Simulation summary

fluorinated silicate glass (SiOF) containing 7 at.% F (Si$_{36}$F$_{8}$O$_{68}$ cell), reaction Si-F + H2 → Si-H + HF of one molecule with one Si-F bond, one typical 1.58 Å bond, first coordination shell of the target Si: 1 × F at 1.58 Å and 3 × O at 1.61, 1.61, 1.61 Å, leaving F 1-fold coordinated by Si by PBE0-D3(BJ) on r²SCAN+rVV10 geometries (remark: not checked against measurements; the glass is a bond-switching model) → insertion energy of the intact molecule from the gas phase to a site beside the bond in the empty glass -0.13 eV
wurtzite AlN in P63mc, interstitial Ni, with the pure elements as reservoirs by rev-vdW-DF2 with HSE06 band edges (remark: a lower state may be missing; not checked against measurements) → ΔH$_{f}$ (E$_{F}$ = E$_{VBM}$ + E$_{g}$/2) 5.15 eV, equilibrium charge state for a mid-gap Fermi level 0.00 e
glassy Ga$_{2}$O$_{3}$, Ga atom (with a share of the trapped electrons; neighbours O at 1.86, 1.87 and 1.93 Å; nearest metal Ga at 2.39 Å; 2.81 Å from the defect) at interstitial H (charge -1; as a hydroxyl; nearest metals Ga at 2.5 Å, Ga at 2.5 Å, Ga at 2.8 Å, Ga at 3.0 Å and Ga at 3.0 Å) by DFT-r2SCAN (remark: not checked against measurements; a learned potential made the glass; metals trap two of the electrons, and in HSE06 such forms are almost never as stable as charge +1; includes a lasting rearrangement of the glass; without the cell's charged background, about 0.2 eV higher per unit of positive charge; with the core hole its sign may differ) → initial-state Ga 1s binding energy relative to the average for gallium in the defect-free film -0.26 eV, ΔE$_{B}$(Ga 1s, initial state) with respect to the same site in the defect-free cell -0.22 eV
gas-phase reaction Y(iPr-fmd)3 + NH3 → Y(NH2)(iPr-fmd)2 + HiPr-fmd, iPr-fmd: N,N'-diisopropylformamidinato by r²SCAN-D4//PBE0-D3(BJ) (remark: not checked against measurements) → reaction enthalpy at 298 K 117.9 kJ mol⁻¹
amorphous phase of In-Ga-Zn-O with 1:3:2 cation stoichiometry, O atom (bonded to 2 In and 1 Ga; 2.84 Å from the defect) at interstitial H (charge -1; as a hydroxyl; nearest metals Ga at 2.4 Å, Ga at 2.5 Å, Ga at 2.5 Å, Ga at 2.7 Å and In at 3.3 Å) by DFT-r2SCAN (remark: not checked against measurements; a learned potential made the glass; it may ionize in a larger cell; metals trap two of the electrons, and in HSE06 such forms are almost never as stable as charge +1; without the cell's charged background, about 0.2 eV higher per unit of positive charge; with the core hole its sign may differ) → initial-state O 1s binding energy relative to the average for oxygen in the defect-free film -0.32 eV, ΔE$_{B}$(O 1s, initial state) with respect to the same site in the defect-free cell -0.01 eV
transition state in the aqueous cleavage of the Ga-O bond of GaF2(H2O)-OGa(OH)2(H2O) (a cluster model of Ga2O3) by acid hydrolysis with H3O⁺, 3 further explicit waters, etchant at 1 mol/L, hydrolysis; at this point: Ga-O breaks by B3LYP-D4/C-PCM → length of the Ga–O bond to the leaving group 3.011 Å, imag. freq. (abs. value) 77 cm-1
gas-phase ion-pair formation e⁻ + YCp → Y⁺ + Cp⁻ + e⁻ by B2GP-PLYP-D3(BJ)//ωB97X-D3(BJ) (remark: not checked against measurements; a ground state's spin is unsure) → thermochemical threshold E$_{th}$(0 K) 8.51 eV
non-crystalline Si$_{3}$N$_{4}$ with 4.3 surface NH$_{2}$ and 4.3 surface NH per square nanometer, reaction C5H7O2* + H2 → Hacac + H* at a full inhibitor layer of acetylacetone (enol) (bound by Hacac + NH2* → C5H7O2* + NH3; 3.4 per nm²), at a gas pressure of 10 Pa, in a 1.16 nm² simulation cell by transition-state theory on r²SCAN+rVV10 (remark: this method missed its lab check on layers' densities and losses; its edge-sharing tetrahedra may be unusually reactive; one patch of a glass that a learned potential made; the slab has a lower form) → E$_{a}$ for desorption of the gaseous product (Arrhenius, 250 °C) 0.59 eV, log10 of the prefactor of desorption of the gaseous product in s⁻¹ at 250 °C 17.1, log10 of the desorption rate constant of the gaseous product in s⁻¹ at 250 °C 11.5
aqueous equilibrium C6H5O7³⁻ ⇌ C6H4O7⁴⁻ + H⁺, ligand, in any protonation state: citrate by PBE0-D3(BJ)/SMD//B3LYP-D4 with no outer waters and a literature proton hydration energy (remark: the same calculation in ωB97M-V/SMD missed its lab check; the method's mean absolute error on like measurements is 3.8 log units) → pK_a at 25 °C 31.8
RuH(CO)$_{4}$ → Ru(CO)$_{4}$ + H (gas phase) by r²SCAN-D4//ωB97X-D3(BJ) (remark: not checked against measurements) → dissociation energy at 0 K 2.36 eV
bare TiN(100), reaction MoF6 → MoF5* + F*, 1.16 nm² cell, gas at 10 Pa by transition-state theory on optB88-vdW//r²SCAN+rVV10 (remark: r2SCAN+rVV10 missed its lab check on sticking probabilities; a structure isn't fully relaxed; the path was followed in a higher electronic state) → base-10 logarithm of the per-site net rate in s⁻¹ at 150 °C, assuming no competing reactions 4.2, base-10 logarithm of the per-site net rate in s⁻¹ at 250 °C, assuming no competing reactions 4.2, base-10 logarithm of the per-site net rate in s⁻¹ at 350 °C, assuming no competing reactions 4.2, base-10 logarithm of the per-site net rate in s⁻¹ at 450 °C, assuming no competing reactions 4.1
dissociation of adsorbed SiBr$_{3}$CH$_{3}$ into adsorbed SiBr$_{2}$CH$_{3}$ and Br on Mo(110) by harmonic transition-state theory on r²SCAN+rVV10//rev-vdW-DF2 (remark: the same calculation in rev-vdW-DF2 missed its lab check on barriers; further bonds break past the saddle) → log10 k$_{fwd}$ (s⁻¹) at 200 °C 12.4, log10 k$_{fwd}$ (s⁻¹) at 300 °C 12.5, log10 k$_{fwd}$ (s⁻¹) at 400 °C 12.5, 300 °C reverse rate constant per site at unit coverages, log10(k/s⁻¹) -0.1, log10 of the reaction probability per incident gas molecule at 300 °C 0.0
Ge–Ge bond-breaking reaction of N(CH$_{3}$)$_{4}$⁺/OH⁻ with Ge(GeH$_{3}$)(OH)$_{2}$-GeH$_{3}$, a cluster model for germanium, in water, 3 additional explicit water molecules, 1 M preassociated etchant, associative pathway by r²SCAN-D4/SMD//B3LYP-D4 (remark: this method missed its lab check; ωB97M-V's barriers for Ge and SiGe are far above those from measured etch rates) → activation free energy at 25 °C (largest rise from the reactants or any earlier minimum) 56.2 kJ mol⁻¹, log10 k (Eyring, per bond, k in s⁻¹, 25 °C, 1 M preassociated etchant) 2.9
gas-phase dissociative ionization e⁻ + Mg(OH)(OtBu) → Mg(OH)⁺ + OtBu + 2 e⁻ by r²SCAN-D4//ωB97X-D3(BJ) (remark: not checked against measurements) → thermochemical threshold E$_{th}$(0 K) 11.35 eV
WC in P-6m2, Mo interstitial defect by DFT-r2SCAN → Mo Bader charge 0.24 e, local magnetic moment on Mo 0.0 Bohr magnetons, relaxation volume 19.2 Å³, shortest Mo-C interatomic distance 2.16 Å, shortest Mo-W interatomic distance 2.32 Å
bare Cu(111), reaction [C5H7O2]* + Ta(NMe2)5 → NMe2* + [C5H7O2]Ta(NMe2)4* (Ta(NMe2)5 = pentakis(dimethylamido)tantalum) at a full inhibitor layer of acetylacetone (enol) (bound by Hacac → C5H7O2* + ½ H2; 2.7 per nm²), less one molecule per cell,, 1.48 nm² cell, gas at 10 Pa by transition-state theory on optB88-vdW//r²SCAN+rVV10 (remark: not checked against measurements; a product has no bond to the surface, and might desorb; from a constrained structure, not a true saddle; with estimated vibrations) → base-10 logarithm of the per-site net rate in s⁻¹ at 150 °C, assuming no competing reactions 3.4, base-10 logarithm of the per-site net rate in s⁻¹ at 250 °C, assuming no competing reactions 2.5, base-10 logarithm of the per-site net rate in s⁻¹ at 350 °C, assuming no competing reactions 1.7
short-circuited Nb(110)/HfO$_{2}$(001)/Nb(110) capacitor with a polar Pca2_1 film, 8 cation planes thick, bcc Nb strained to fit the film, abrupt single-domain model, polarization counted from cubic fluorite, planes counted from the interface that the polarization points away from by r²SCAN+rVV10 (remark: not checked against measurements) → local density of states at the Fermi energy in cation plane 1 0.14 per eV per cation, local density of states at the Fermi energy in cation plane 2 0.0057 per eV per cation, local density of states at the Fermi energy in cation plane 3 0.00049 per eV per cation, local density of states at the Fermi energy in cation plane 4 4e-05 per eV per cation, local density of states at the Fermi energy in cation plane 5 8.8e-05 per eV per cation, local density of states at the Fermi energy in cation plane 6 0.0011 per eV per cation
Ru in P6$_{3}$/mmc, solute Au on the (0001) surface, unreconstructed vicinal (01-19), close-packed A step (square microfacet), alternating A/B steps, avg. terrace width 10.5 Å, substitution site: top-layer Ru at mid-terrace, 1 Au/8.1 Å of step by DFT-PBEsol → z − z(unrelaxed terrace) 0.23 Å, shortest Au-Ru interatomic distance 2.76 Å
an O vacancy near the interface of amorphous HfO2 on amorphous InGaZn4O7, 6.6 Å into the amorphous InGaZn4O7 from interface 2, at a site bonded to 1 Ga + 1 In + 2 Zn by TASK (remark: one site in one model; shallow levels aren't counted; a lower structure may be missing) → preferred charge state for a Fermi level at the valence band top of amorphous InGaZn$_{4}$O$_{7}$ 2 e, stable charge state at the CBM of amorphous InGaZn$_{4}$O$_{7}$ 0.00 e
Ta in Im-3m, in biaxial tension in (110), equal strains in the plane, free along its normal by RPBE (remark: past the first instability in r2SCAN) → average in-plane true stress at 8% biaxial strain 12.5 GPa, average in-plane true stress at 10% biaxial strain 14.2 GPa, average in-plane true stress at 12% biaxial strain 14.9 GPa, average in-plane true stress at 13% biaxial strain 14.8 GPa, average in-plane true stress at 14% biaxial strain 14.3 GPa
gas-phase reaction Ta(SiMe3)F4 → TaF4 + SiMe3 by a collision-limit estimate on ωB97M(2)//PBE0-D3(BJ) (remark: not checked against measurements) → upper bound on log10(k∞/s⁻¹) at 200 °C -8.7, upper bound on log10(k∞/s⁻¹) at 300 °C -3.9, upper bound on log10(k∞/s⁻¹) at 400 °C -0.5
decomposition of Al(CH$_{3}$CH(CH$_{2}$)CH$_{3}$)2F* to Al(CH$_{3}$CH(CH$_{2}$)CH$_{3}$)F* and CH$_{3}$CH(CH$_{2}$)CH$_{3}$* on the Al/Rh-terminated (110) surface of RhAl by harmonic transition-state theory on optB88-vdW//rev-vdW-DF2 (remark: the same calculation in rev-vdW-DF2 missed its lab check on barriers) → log10 k$_{fwd}$ (s⁻¹) at 200 °C 7.4, log10 k$_{fwd}$ (s⁻¹) at 300 °C 8.4, log10 k$_{fwd}$ (s⁻¹) at 400 °C 9.1, 300 °C reverse rate constant per site at unit coverages, log10(k/s⁻¹) 8.2, log10 of the reaction probability per incident gas molecule at 300 °C 0.0
hydroxylated (101) face of α-cristobalite SiO$_{2}$ with 4.9 OH nm⁻² present as single silanols, band of the O-H stretch of OH bonded to Si (2 modes per cell) at the reacting site before the step O-H* + Hf(MeCp)2Me(OMe) → O-Hf(MeCp)2(OMe)* + CH4, 1.6 nm² per periodic cell by DFT-PBEsol (remark: not checked against measurements; rough, from few k-points) → sum of the two in-plane components of the infrared intensity per cell 790 km/mol
single Ca atom on freestanding 1H-TaS$_{2}$ monolayer with an S divacancy formed by removing the top and bottom S atoms of one column, relaxed adsorption geometry by rev-vdW-DF2 (remark: the same calculation in r2SCAN+rVV10 missed its lab check) → out-of-plane distance from the centre plane of the sheet 2.73 Å